Calculated properties

Compound & System & Functional & Work function of the adsorbate-covered surface [eV] \\
\hline
Ru(0001)-(2×2) with 0.25 ML of O in hcp sites & intact adsorbed CF3, surface coverage 0.99 nm⁻² & r2SCAN on r2SCAN+rVV10 geometries & 5.73 \\